Simulation summary

Co-Pt-Ni compound Co<sub>5</sub>PtNi<sub>2</sub> (space group I4/mmm) by r2SCAN => density of states within about 0.2 eV of the Fermi level 0.861 states/eV per atom, spin polarisation near the Fermi level -68.45 %, largest spin moment on one atom 2.018 μB
Hg-Pt-Pd compound HgPt<sub>5</sub>Pd<sub>2</sub> (space group I4/mmm) by HSE06 => density of states within about 0.2 eV of the Fermi level 0.738 states/eV per atom